Simulation summary

| Formula | Symmetry | System | Theory | Remark | Result |
|---|---|---|---|---|---|
| a-GaZnO (Ga:Zn = 5:1) | - | O atom (bonded to 2 Ga and 1 Zn; 3.82 Å from the defect) at an O vacancy holding two H (charge 0; as two H on metals; the missing O was bonded to 3 Ga; nearest metals Ga at 1.8 Å, Ga at 2.1 Å, Ga at 2.2 Å, Ga at 3.1 Å and Zn at 3.4 Å) | LAK on r2SCAN geometries | such values missed their lab check; a learned potential made the glass | NQCC C_Q for ¹⁷O 5.33 MHz |
| Al3Zr | I4/mmm | free-standing 0.42 nm thick (110) film, D023 structure, 3 atomic layers, both faces Al-terminated | r²SCAN | partly reconstructed from the ideal cut | geometry-optimised interlayer separation (layers 1 and 2 from the top) 1.306 Å; geometry-optimised interlayer separation (layers 2 and 3 from the top) 1.306 Å |
| gaseous ZrCl3(OSiMe3) | - | name: trichloro(trimethylsiloxo)zirconium | G0W0@ωB97X-D3(BJ)//ωB97X-D3(BJ) | not checked against measurements | binding energy of occupied level 1, counted from the highest, with levels of like energy grouped 11.1 eV; binding energy of occupied level 2, counted from the highest, with levels of like energy grouped 11.6 eV; binding energy of occupied level 3, counted from the highest, with levels of like energy grouped 11.9 eV; binding energy of occupied level 4, counted from the highest, with levels of like energy grouped 12.3 eV; binding energy of occupied level 5, counted from the highest, with levels of like energy grouped 12.9 eV; binding energy of occupied level 6, counted from the highest, with levels of like energy grouped 13.2 eV |
| surface reaction CH₃CH(CH₂)NC(CH₃)NCH(CH₃)CH₃_ads → CH₃CH(CH₂)NC(CH₂)NCH(CH₃)CH₃_ads + H_ads on NiSi(010) terminated by both Ni and Si atoms (axis convention b < a < c) | - | - | r2SCAN+rVV10//rev-vdW-DF2 | not checked against measurements; the surface itself rearranges | ΔrE for separately adsorbed species -0.36 eV |
| polar orthorhombic (Pca21) Hf₀.₅Zr₀.₅O₂ with La on 12.5% of the cation sites and W on 6.25% of the cation sites | - | stress-free, single Hf₁₃Zr₁₃La₄W₂O₆₄ special quasirandom structure, collective polarization reversal through the nonpolar tetragonal intermediate | r2SCAN+rVV10 | - | transition-state cell volume normalized per cation site 35.44 Å^3; calculated bandgap (at the transition state) 2.90 eV |
| HfF₄(100) slab | - | ligand transfer F* + SnCl4 → Cl* + SnFCl3, which hands Cl to a top Hf atom (originally bonded to 6 F), surface unit cell of 1.52 nm² | HSE06-D3(BJ)//r2SCAN+rVV10 | not checked against measurements | initial-state adsorption energy E_ads (negative values indicate binding) -0.71 eV; reaction energy from the separated reactants to the separated products 0.58 eV; reaction energy from the separated reactants to the adsorbed products, before desorption -0.32 eV; energy to desorb the gaseous product 0.89 eV |
| amorphous In-Ga-Zn oxide (In:Ga:Zn = 2:1:2) | - | Ga atom (bonded to 4 O; 3.94 Å from the defect) at an O vacancy (charge +2; the missing O was bonded to 2 In and 1 Zn; nearest metals In at 2.2 Å, In at 2.3 Å, Zn at 2.5 Å, Zn at 2.9 Å and Ga at 3.5 Å) | r²SCAN | not checked against measurements; a learned potential made the glass; without the cell's charged background, about 0.2 eV higher per unit of positive charge; with the core hole its sign may differ | initial-state Ga 1s core-level binding energy shift relative to the Ga average in the defect-free film 0.03 eV; initial-state Ga 1s core-level binding energy shift relative to the same atom in the defect-free structure 0.12 eV |
| electron-induced heterolysis of gas-phase Cr(C₆H₆) into the Cr anion and the C₆H₆ cation | - | - | r2SCAN-D4//ωB97X-D3(BJ) | not checked against measurements | Eth (thermochemical, 0 K) 8.96 eV |
| glassy In₂O₃ | - | In atom (with a share of the trapped electrons; neighbours O at 2.12, 2.13 and 2.14 Å; nearest metal In at 2.88 Å; 1.76 Å from the defect) at an O vacancy (charge 0; the missing O was bonded to 3 In; nearest metals In at 1.8 Å, In at 2.0 Å, In at 2.6 Å, In at 3.5 Å and In at 3.8 Å) | r²SCAN | not checked against measurements; a learned potential made the glass; the structure isn't a minimum in HSE06; with the core hole its sign may differ | initial-state In 1s core-level binding energy shift relative to the In average in the defect-free film 0.39 eV; initial-state In 1s core-level binding energy shift relative to the same atom in the defect-free structure 0.55 eV |
| reaction 9/13 ZrAl3(s) + Al(CH3)3(g) → 10/13 Al4C3(s) + 9/13 ZrC(s) + 9/2 H2(g) | - | - | r2SCAN+rVV10//rev-vdW-DF2 | this method missed its lab check, putting depositions too far uphill | ΔEel for the reaction 0.12 eV; free energy change of the reaction at 200 °C, 1 bar of each gas -2.06 eV; free energy change of the reaction at 300 °C, 1 bar of each gas -2.35 eV; free energy change of the reaction at 400 °C, 1 bar of each gas -2.65 eV |
| dissociation step *SiClN(CH₃)₂ → *N(CH₃)₂ + *SiCl on the (0001) facet of Ti₅Si₃ terminated by both Si and Ti | - | - | r2SCAN+rVV10//rev-vdW-DF2 | not checked against measurements; run without spin, with rev-vdW-DF2's change with spin added; the program warned about an electronic state | ΔrE for separately adsorbed species 0.25 eV |
| HfZrO₄ | Pc | Sc_Hf–F_O pair, polar orthorhombic phase, Hf and Zr in alternate (001) planes, charge +1, spin 1/2, on the O site with 2 Hf and 1 Zr at a mean 2.11 Å, about C1 symmetry, nucleus: Zr with 7 O at 2.09 to 2.24 Å, 2.16 Å from the atom with the most spin | HSE | a lower, rearranged state exists; the isotropic part lacks core polarization | axial hyperfine parameter b of ⁹¹Zr (defined by A∥ = a + 2b) 0.54 MHz |